First-principles data

crystal; space group; case; functional; result
Ga₃Be₇Pt₈Co₂; No. 47; spin-paired calculation; r2SCAN meta-GGA; "density 13.61 g/cm³; cohesive energy 5.13 eV/atom; states at Fermi level 0.222 per eV per atom"
GeRuO₃; No. 36; -; r2SCAN meta-GGA; "density 7.32 g/cm³; energy above competing phases 89 meV/atom; cohesive energy 5.10 eV/atom; states at Fermi level 0.22 per eV per atom"
BaZrNbSe5; P-1; -; r2SCAN+rVV10; "density 5.67 g/cm³; energy above competing phases 62 meV/atom; cohesive energy 5.10 eV/atom; states at Fermi level 0.18 per eV per atom"
RuNd₂LiO₆; No. 14; -; r2SCAN meta-GGA; "density 6.82 g/cm³; energy above competing phases -45 meV/atom"